Crystal & Space group & System & Theory & Remark & Result \\
\hline
cubic LiTaCoAl & No. 216 & - & PET-OMat-S (machine-learned potential) & - & shear modulus (Hill average) 93.75 GPa; Young's modulus (Hill average) 233.0 GPa; elastic constant C11 257.5 GPa; elastic constant C12 97.60 GPa; elastic constant C44 104.3 GPa; Poisson's ratio (Hill average) 0.243 \\
rhombohedral BaSb$_2$B$_2$O$_7$ & No. 155 & - & HSE06 & - & hole mass (harmonic mean over directions) 1.111 m_e \\
triclinic ordered Sn$_{0.8}$Ge$_{0.2}$S$_{0.8}$Se$_{1.2}$ & No. 1 & Sb$_{Sn}$ defect (site 4 of 4), substituted fraction x = 1/8 & r2SCAN+D3(BJ)+SOC & - & calculated widest gap near the Fermi level 0.332 eV; calculated gap between filled and empty levels 0.000 eV \\
tetragonal Cs$_2$TeCl$_4$Br$_2$ & No. 139 & Br$_{Cl}^{0}$ defect, 36-atom host supercell & HSE06 & - & calculated widest gap near the Fermi level 3.029 eV; calculated gap between filled and empty levels 3.029 eV \\
tetragonal CaIrSn$_3$ (100) surface & No. 107 & 4.7 Å thick film & r2SCAN & - & mean distance to the nearest neighbour 2.718 Å; distance between the film's outermost nuclei 4.041 Å; shortest distance between two atoms 2.578 Å \\
chalcopyrite copper gallium telluride & - & Mo$_{Ga}$ defect, substituted fraction x = 1/10 & r2SCAN & - & net spin moment of the cell 1 μB; largest spin moment on one atom 0.823 μB \\
CsRbS2 & Imm2 & Se substituting for S, 4.17% Se & HSE06 & - & lattice constant a 5.136 Å; lattice constant b 7.212 Å; lattice constant c 8.879 Å; mean distance from the doped site to its nearest neighbour 2.251 Å; change in volume per atom 0.603 % \\
CdSb2 & P-3m1 & (0001) surface, 16.4 Å film & HSE06 & doubtful: it includes the strain energy of another functional's geometry & surface energy 0.9 J/m2 \\
rhombohedral Ca$_2$BiTaO$_6$ & No. 148 & V$_{Ca}^{0}$ defect, 30-atom host supercell & DD-r2SCANH & doubtful & calculated widest gap near the Fermi level 2.261 eV \\
MgAl$_2$B$_6$ & - & film with its surfaces parallel to the (10$\bar{1}$0) planes, ~14 Å thick ({11-20} of the parent hexagonal lattice), outermost Al replaced by In & SG4 & - & work function 4.0 eV \\
trigonal ordered Hf$_{0.25}$Zr$_{0.75}$Re$_2$ & No. 156 & - & PBEsol & - & density of states within about 0.4 eV of the Fermi level 0.917 states/eV per atom; energy of mixing from HfRe2 and ZrRe2 in the P63/mmc structure -0.155 meV/atom \\
monoclinic YInSe$_3$ (100) surface & No. 11 & 20.9 Å thick film & HSE12 & - & electron affinity 3.6 eV \\